First-principles data

GLLB-SC predicts that Hf2O9Pb3Zr in No. 123 (at 10 GPa) has a calculated band gap E_g of 4.6 eV.
SevenNet-0 (machine-learned potential) predicts that GeZnTe2 in R-3m has a bulk modulus of 48 GPa.
MACE-MPA-0 (machine-learned potential) gives GeHfO7Y2 in No. 8 (remark: without LO-TO splitting) a highest Γ-point phonon frequency of 816 1/cm.
PET-OMat-S (machine-learned potential) predicts that C5Mo2NbTa2 in No. 139 (remark: without LO-TO splitting) has a highest Γ-point phonon frequency of 634 1/cm.